DFT results

Compound	Space group	System	Functional	Remark	Result
CrCo3	No. 47	-	LDA	-	density of states within about 0.2 eV of the Fermi level 1.341 states/eV per atom; mean Fermi velocity 2.527 10⁵ m/s; spin polarisation near the Fermi level -25.91 %; largest spin moment on one atom 1.180 μB
MoClI3	No. 186	-	LDA	-	magnetic moment 0.40 μB per atom
Sc3SnP2	P63/mmc	-	rMS-RPBEl	-	formation energy -1.26 eV per atom
Co2Nb3Ge4	No. 12	-	HSE06	doubtful	volume 15.0 Å³ per atom
ordered WSe0.25Te1.75	No. 6	+2.4% uniaxial strain along [100]	LDA	-	hole mass (harmonic mean over directions) 1.280 m_e
RuCu3Al4	No. 65	-	vdW-DF2	-	density of states within about 0.2 eV of the Fermi level 0.336 states/eV per atom
Sc3BiSeO5	No. 11	-	GGA-PBEsol	-	hole mass (harmonic mean over directions) 0.507 m_e
Al7PSb6	No. 119	-	HSE06	-	elastic Debye temperature 318.9 K